Q: What does r2SCAN give for a (010) film of Co2Ni3As2 (about 11 Å thick (on the ordered crystal's own axes), with Ru for the outermost Co) (remark: doubtful: a missing or small moment may come from starting with too little spin, or none)?
A: The electronic DOS in a window of about ±0.2 eV centered on the Fermi energy is 0.983 states/eV per atom.

Q: What does LDA give for a magnesium atom occupying a scandium lattice site (Mg_{Sc}) in ScIn2GaN4 [Cm, no. 8] (1/4 substitution) (remark: doubtful: it includes the strain energy of another functional's geometry)?
A: The energy of substitution is 3.1 eV.

Q: What does HSE06 give for a cobalt atom occupying a copper lattice site (Co_{Cu}) (next to 8 In and 2 Ni) in NiAgCu2In8 [C222, no. 21] (1/6 substitution) (remark: doubtful: it includes the strain energy of another functional's geometry)?
A: The energy of substitution is 0.9 eV.

Q: What does HSE06 give for the (110) surface of RuIr5 [P4/mmm] (5.7 Å film)?
A: The vacuum work function is 5.3 eV.

Task: estimate the PBEsol result for Sc2Al3Ge2 [C2/m, no. 12].
Answer: incompressibility 92 GPa

Task: estimate the PBEsol+DMFT result for CaNi4Sb2 [P42/mnm].
Answer: maximum long-time d-shell magnetic moment in the paramagnetic phase 0.131 μB, max. instantaneous d moment 0.981 μB and quasiparticle mass enhancement 1.539

Q: What does HSE06+D3(BJ) give for the neutral tellurium vacancy (V_{Te}) (site 3 of 6) in BiInSb2Te6 [P1, no. 1] (30-atom supercell)?
A: The calculated max. energy gap near E_F is 0.202 eV and the calculated energy of the lowest unoccupied state relative to the highest occupied state is 0.202 eV.

Task: estimate the r2SCAN result for the (11-20) surface of Hg3ZnSe2Te2 [R3m] (4.4 Å film).
Answer: ionization energy 5.5 eV